Simulation summary

Al1 O4 W1 [C2/m, no. 12] by r2SCAN+U → relative contribution of phonon coherences to the lattice thermal conductivity at room temperature (BTE, r2SCAN+U) 1 %, smallest principal value of the lattice thermal conductivity tensor at room temperature from the Boltzmann transport equation with r²SCAN+U 18.78 W m-1 K-1, κ_L,max/κ_L,min at room temperature from the r²SCAN+U phonon BTE 2.35, mean fractional linewidth ⟨Γ/ω⟩ at room temperature from the r2SCAN+U phonon Boltzmann equation 0.9 %, relative weight of four-phonon processes in the scattering of heat-conducting phonons at room temperature (r2SCAN+U Boltzmann transport) 2 %, r2SCAN+U Boltzmann-transport lattice thermal conductivity κ_l along the highest-κ direction at room temperature 44.16 W m-1 K-1